First-principles data

crystal	symmetry	functional	result
HfSiTe4	Cmc21	derived from G0W0@r2SCAN (with r2SCAN's spin-orbit coupling added)	calculated absolute offset from 0.95 eV of the G₀W₀ energy gap Eg including spin-orbit interaction 0.10 eV
Rb3KI4	Pm-3m	r2SCAN+rVV10	volume per atom 47 Å³/atom